Formula & Space group & System & Theory & Average displacement of first-nearest-neighbor atoms away from the defect site [Å] & Greatest distance moved by any host atom [Å] \\
\hline
MgZn₄O₅ & R3m & neutral oxygen vacancy (V_O) (site 2 of 5), periodic cell with 30 atoms & PBE & -0.119 & 0.174 \\
Cd₄SSeTe₂ & R3m & neutral selenium vacancy (V_Se), periodic cell with 32 atoms & r2SCAN & -0.242 & 0.953 \\
half-Heusler TiCoAs & F-43m & neutral As vacancy, 24-atom cell & PBEsol & 0.045 & 0.045 \\
TiNbAl6 & C2/m & neutral Al vacancy (next to 8 Al, 1 Nb and 3 Ti), 24-atom cell & PBEsol & -0.038 & 0.130 \\
In₂SeS & P-3m1 & neutral sulfur antisite on the selenium site (S_Se), 32-atom simulation cell, -1.5% equibiaxial strain parallel to (0001) & PBE+D3(BJ) & -0.026 & 0.028 \\
NbW3Se8 & Pmm2 & neutral Se vacancy (site 1 of 4), 24-atom cell & r2SCAN+D3(BJ) & -0.059 & 0.080 \\
W₃MoSSe₇ & P3m1 & neutral selenium vacancy (V_Se) (site 5 of 7), periodic cell with 36 atoms & PBE+D3(BJ) & -0.023 & 0.046 \\
CoNiSi₄ & P4/mmm & neutral cobalt vacancy (V_Co), periodic cell with 24 atoms & PBE & -0.034 & 0.159 \\
HfZrTiN₃ & P3m1 & neutral titanium antisite on the zirconium site (Ti_Zr), periodic cell with 24 atoms & PBEsol & -0.053 & 0.064 \\
CuAg7O4 & R-3m & neutral Ag vacancy (site 2 of 3), 24-atom cell & PBE & 0.191 & 0.191 \\
Al₃PAsSb & Cm & neutral aluminum vacancy (V_Al) (next to 1 As, 1 P and 2 Sb), periodic cell with 54 atoms & PBEsol & -0.254 & 0.482 \\
Cs₄IrPtF₁₂ & P-3m1 & neutral cesium vacancy (V_Cs) (site 2 of 2), periodic cell with 36 atoms & PBE & 0.102 & 0.652 \\
Na₂BrCl & P4/mmm & neutral chlorine antisite on the bromine site (Cl_Br), periodic cell with 32 atoms & PBEsol & -0.067 & 0.068 \\
GaAl₂PAs₂ & P3m1 & neutral aluminum antisite on the phosphorus site (Al_P), periodic cell with 24 atoms & PBEsol & 0.144 & 0.163 \\
VGe3 & Pm-3n & neutral Ge vacancy, 32-atom cell & PBEsol & -0.094 & 0.334 \\
In₅Bi & R-3m & neutral indium antisite on the bismuth site (In_Bi), periodic cell with 24 atoms & PBE & -0.111 & 0.117 \\